{"compound": "NaAg₃Hf₂O₆", "space_group": "P6₃22", "method": "r²SCAN", "calculated band-gap energy [eV]": 2.27}